Computed values

| Crystal | System | Theory | Remark | Reacting H···C separation at the transition state [Å] | Reacting Ru···O separation at the transition state [Å] | Reacting O···H separation at the transition state [Å] | Reacting Ru···C separation at the transition state [Å] |
|---|---|---|---|---|---|---|---|
| amorphous SiO₂ with 4.1×10¹⁴ OH/cm² | reaction O-H* + Ru(tmm)(CO)3 → O-Ru(CO)3(tmm·H)* (Ru(tmm)(CO)3 = tricarbonyl(trimethylenemethane)ruthenium) at a full inhibitor layer of 1,2,4-triazole (bound by triazole + OH* → C2H2N3* + H2O; 3.4 per nm²), 1.45 nm² supercell | r2SCAN+rVV10 | an unconfirmed saddle; one patch of a glass that a learned potential made; the slab has a lower form | 1.31 | 3.70 | 1.51 | 2.37 |